First-principles data

We ran r²SCAN linear response, Monte Carlo on CaMnTc₂O₆ [R3, No. 146] (transition: Curie) and found that its Curie temperature by linear response is 530 K. When CsFeO₂ [Cc, No. 9] (transition: Curie) is calculated with r²SCAN linear response, Monte Carlo, the Curie temperature by linear response is 1048 K. When Li₂MnAgP₂ [I4̄2d, No. 122] (transition: Curie) is calculated with r²SCAN linear response, Monte Carlo, the Curie temperature by linear response is 461 K. When Li₄Cr₃MoO₈ [R3̄m, No. 166] (transition: Curie) is calculated with r²SCAN linear response, Monte Carlo, the Curie temperature by linear response is 282 K. When Ni₂CoO₄ spinel [Fd3̄m, No. 227] is calculated with r²SCAN linear response, Monte Carlo, the Curie temperature by linear response is 1125 K. When K₂Mn₅O₁₀ [C2/m, No. 12] (transition: Curie) is calculated with PBE+U linear response, Monte Carlo, the Curie temperature by linear response is 166 K. When CuCoMn2Se4 [I-4] (transition: Curie) is calculated with r²SCAN linear response, Monte Carlo, the Curie temperature by linear response is 496 K. When MnCo [Pm3̄m, No. 221] (transition: Curie) is calculated with PBE linear response, Monte Carlo, the Curie temperature by linear response is 784 K. We ran PBE linear response, Monte Carlo on TiMnFe₂Co₄ [I4/mmm, No. 139] (transition: Curie) and found that its Curie temperature by linear response is 1272 K. We ran PBE linear response, Monte Carlo on ZrFe₄Zn₄Al₄ [I4/mmm, No. 139] (transition: Curie) and found that its Curie temperature by linear response is 369 K. When Fe3Si [Fm-3m] (transition: Curie) is calculated with PBE linear response, Monte Carlo, the Curie temperature by linear response is 670 K. Experimentally, Fe3Si (Fm-3m) has a Curie temperature of 805 K (DO3). We ran r²SCAN linear response, Monte Carlo on TiVF₆ [P312, No. 149] (transition: Curie) and found that its Curie temperature by linear response is 94 K.